When an O atom (bonded to 1 In and 2 Ga; 3.33 Å from the defect) at an O vacancy with one H 3.9 Å away (charge -1; as H on metal; the missing O was bonded to 2 Ga and 1 Zn; the metals nearest to the vacant site are Ga at 1.3 Å, Ga at 2.1 Å, In at 2.1 Å, Ga at 3.3 Å and Ga at 3.4 Å) in amorphous In-Ga-Zn-O (In:Ga:Zn = 1:2:1) is calculated with r2SCAN (remark: not checked against measurements; a learned potential made the glass; metals trap two of the electrons, and in HSE06 such forms are almost never as stable as charge +1; without the cell's charged background, about 0.2 eV higher per unit of positive charge; with the core hole its sign may differ), the initial-state chemical shift of the O 1s binding energy from its mean in the defect-free film is -0.56 eV and the initial-state O 1s core-level shift (CLS) from the same atom's binding energy in the pristine structure is -0.26 eV. We ran DD-PBE0 on HSE06 geometries on a complex of a boron dopant on a silicon site and a scandium dopant on a silicon site (B_Si–Sc_Si) in 4H-SiC (4H polytype, charge -1, spin 1/2, on the hexagonal site of Si and the quasi-cubic site of Si, about Cs symmetry, nucleus: Si with 4 C at 1.87 to 1.90 Å, 1.88 Å from the atom with the most spin, mean of 2 alike) (remark: the isotropic part lacks core polarization) and found that its isotropic part of the ²⁹Si hyperfine tensor is 26.9 MHz and its anisotropic ²⁹Si hyperfine constant b (A∥ = a + 2b) is 0.28 MHz. We ran LDA on r2SCAN+rVV10 geometries on a shorted capacitor of polar (Pca21) HfO2 (001) between Ta-ended TaN(111) electrodes (8 cation planes thick, rock-salt TaN strained to fit the film, abrupt single-domain model, polarization counted from cubic fluorite) (remark: not checked against measurements; an electrode reconstructed) and found that its out-of-plane E-field in the film (negative if depolarizing) is 4.5 MV/cm. When interstitial H in amorphous In-Ga-Zn-O with an In:Ga:Zn atomic ratio of 1:3:6 (154-atom cell, configuration 7) is calculated with r2SCAN + transition-state theory (remark: a learned potential made the glass; not checked against measurements), the hydrogen/deuterium diffusion coefficient ratio, DH/DD, at 100 °C is 2.2, the hydrogen/deuterium diffusion coefficient ratio, DH/DD, at 200 °C is 1.9 and the hydrogen/deuterium diffusion coefficient ratio, DH/DD, at 300 °C is 1.7. We ran transition-state theory on HSE06-D3(BJ)//r2SCAN+rVV10 on the reaction O-SiCl3* + H2O → O-SiCl2(OH)* + HCl (co-reactant's ligand exchange; following O-H* + SiCl4 → O-SiCl3* + HCl; the grafted Si is bonded to one O of the surface) on amorphous InGaZnO4 with 6.9 OH per nm² (1.16 nm² cell) (remark: r2SCAN+rVV10 missed its lab check on barriers; a lower path may exist; one patch of a glass that a learned potential made) and found that its base-10 logarithm of the per-site rate (s⁻¹, per free site) of barrier crossing from the gas at 1 Torr and 100 °C is -7.9, its base-10 logarithm of the per-site rate (s⁻¹, per free site) of barrier crossing from the gas at 1 Torr and 200 °C is -6.1, its base-10 logarithm of the per-site rate (s⁻¹, per free site) of barrier crossing from the gas at 1 Torr and 300 °C is -4.8, its base-10 logarithm of the per-site rate (s⁻¹, per free site) of barrier crossing from the gas at 1 Torr and 400 °C is -4.0, its log₁₀ of the first-order rate constant for reaction from the adsorbed state, in s⁻¹, at 100 °C is -6.3 and its log₁₀ of the first-order rate constant for reaction from the adsorbed state, in s⁻¹, at 200 °C is -2.4. When the reaction O-SiMe3* + WF6 → O-WF5* + SiMe3F (inhibitor's displacement; following O-H* + SiMe3(NMe2) → O-SiMe3* + HNMe2; the grafted Si is bonded to one O of the surface) on hydroxylated alpha-Al2O3 (0001) surface with 15.3 bridging OH groups per square nanometre (surface cell area 1.37 nm²) is calculated with ωB97M-V//r2SCAN+rVV10 (remark: not checked against measurements), the reaction energy from separated reactants to separated products, best site found is -0.99 eV. We ran B3LYP-D4/C-PCM on the first intermediate in the aqueous cleavage of the B-O bond of B(OH)2-OSi(OH)3 (a cluster model of borosilicate glass) by water (2 further explicit waters, in pure water, associative path; at this point: adduct) and found that its length of the B–O bond to the leaving group is 1.425 Å. We ran HSE06-D3(BJ)//r2SCAN+rVV10 on the reaction Ta(NMe2)5 → Ta(NMe2)4* + NMe2* (dissociative adsorption) on (0001)-oriented SiO2 in the α-quartz phase with an uncovered, siloxane-bridged surface (1.44 nm² surface cell) (remark: r2SCAN+rVV10 missed its lab check on barriers; may be largely strain) and found that its energy barrier relative to the adsorbed reactants is 3.59 eV, its ΔE‡ relative to separated reactants is 2.75 eV and its overall barrier height, max(Ej − Ei) over all states i and later states j is 3.59 eV.